First-principles data

Task: estimate the r²SCAN result for the (001) surface of Ti2Ge [I4/mcm].
Answer: surface energy 2.11 J/m2

Task: estimate the r2SCAN+rVV10 result for the (0001) face of GeSiTe3 [No. 162].
Answer: surface energy 0.17 J/m2

Q: What does r²SCAN give for the (10-13) face of Y10NiAl3 [No. 194]?
A: The surface energy is 1.19 J/m2.

Q: What does r2SCAN+rVV10 give for the (01-15) surface of Sb8Se3 [R-3m]?
A: The surface energy is 0.47 J/m2.

Q: What does r2SCAN+rVV10 give for the (332) face of La4As3 [No. 220]?
A: The surface energy is 1.13 J/m2.

Q: What does r²SCAN give for the (101) face of YNiSn3 [No. 57] (spin polarization neglected)?
A: The surface energy is 0.95 J/m2.

Q: What does r²SCAN give for the (105) surface of ThSi2-type YSi2 [I41/amd]?
A: The surface energy is 0.56 J/m2.

Q: What does r²SCAN give for the (010) surface of β-K2SO4-type Cs2SeO4 [Pnma]?
A: The surface energy is 0.25 J/m2.

Q: What does r²SCAN give for the (111) face of antiperovskite Co3InN?
A: The surface energy is 1.47 J/m2.

Task: estimate the r2SCAN+rVV10 result for the (001) face of SbI [No. 12].
Answer: surface energy 0.14 J/m2

Q: What does r²SCAN give for the (010) face of Rh2CuZn3 [No. 65]?
A: The surface energy is 1.73 J/m2.

Q: What does r²SCAN give for the (110) surface of Sc2FeRu2Rh3B2 [Pbam]?
A: The surface energy is 2.48 J/m2.

Task: estimate the r²SCAN result for the (001) face of La2Cu6P5 [No. 139].
Answer: surface energy 1.01 J/m2

Q: What does r²SCAN give for the (131) face of MnFe2Ga3 [No. 65]?
A: The surface energy is 1.24 J/m2.

Q: What does r2SCAN+rVV10 give for the (010) face of Mg2CdTe3 [No. 9]?
A: The surface energy is 0.42 J/m2.

Q: What does r²SCAN give for the (10-10) surface of Fe6Ga2B [P-62m]?
A: The surface energy is 1.82 J/m2.